Simulation summary

Compound & Space group & Case & Theory & Specific surface energy [J m-2] \\
\hline
cubic perovskite RbPaO₃ & - & (1 0 0)-oriented surface & r2SCAN+rVV10 & 1.06 \\
gadolinite (Y₂Be₂FeSi₂O₁₀) & - & (0 0 1)-oriented surface & DFT (r2SCAN) & 1.28 \\
tetragonal Sc₅Ti₂Al₁₃ & P4/mmm & (1 1 5)-oriented surface & DFT (r2SCAN) & 1.20 \\
monoclinic GeMoO₄ & P2/c & (1 1 0)-oriented surface & r2SCAN+U & 1.21 \\
hexagonal Sr₂Th₃Si₃C & P6₃/mcm & (202̄1)-oriented surface & DFT (r2SCAN) & 0.95 \\
LaYCu4 & C2/m & (201) surface & DFT (r2SCAN) & 1.21 \\
rhombohedral NiAl₆TiO₁₂ & R3̄ & (011̄2)-oriented surface & DFT (r2SCAN) & 1.58 \\
monoclinic Li₉RhPt₆Al₂₀ & C2/m & (4 2 3̄)-oriented surface & r2SCAN+rVV10 & 1.31 \\